DFT results

ilmenite-type CuVO$_3$ [R$\bar{3}$], point defect Sr$_\text{V}$, 1/8 substitution / DD-PBE0 / computed widest gap near the Fermi level: 0.480 eV / computed gap between filled and empty levels: 0.162 eV / net spin moment of the cell: 3 μB / largest spin moment on one atom: 0.410 μB